DFT (r2SCAN) run on orthorhombic La4NiO8 (lanthanum nickel oxide) [Cmmm, orthorhombic] finished: volume = 14 Å³ per atom
SevenNet-0 (machine-learned potential) run on orthorhombic Ag2Ge4O9 [Pca2_1, orthorhombic] finished: shear modulus (Hill average) = 23.09 GPa, Young's modulus (Hill average) = 58.19 GPa, Poisson's ratio (Hill average) = 0.260, longitudinal speed of sound in a polycrystal = 3.577 km/s, transverse speed of sound in a polycrystal = 2.037 km/s, elastic Debye temperature = 287.1 K
SevenNet-0 (machine-learned potential) run on trigonal MgCd5Te6 (magnesium cadmium telluride) [P3m1, trigonal] finished: formation energy = -0.6 eV per atom
hybrid DFT (HSE06) run on Sc2Pd3Ag [P4mm] (remark: doubtful: it includes the strain energy of another functional's geometry) finished: formation energy = -0.8 eV per atom
r2SCAN+rVV10 run on orthorhombic MnFe2B4 (manganese iron boride) [Immm, orthorhombic] finished: density of states within about 0.2 eV of the Fermi level = 0.466 states/eV per atom, spin polarisation near the Fermi level = -47.41 %, largest spin moment on one atom = 2.192 μB
sX-LDA run on monoclinic CoSnTe (cobalt tin telluride) [P2_1/c, monoclinic] finished: calculated band gap = 0.0 eV
hybrid DFT (HSE06) run on zircon-type LuPO4 [I41/amd] finished: onset of strong absorption (10 per μm) = 8.695 eV, reflectance at 589 nm = 6.929 %, refractive index at 589 nm = 1.714, extinction coefficient at 589 nm = 0.000, refractive index at 193 nm = 1.873, extinction coefficient at 193 nm = 0.000 [experimental value: refractive index = 1.675 (at 589 nm, in the basal plane)]
MACE-MPA-0 (machine-learned potential) run on monoclinic TaCoIrAl5 intermetallic [P2, monoclinic], Pmm2 order finished: volume = 14 Å³ per atom